monoclinic LaMg$_9$Ag$_3$ [C2/m, monoclinic]
functional: DFT-r2SCAN
E$_f$: -0.17 eV atom⁻¹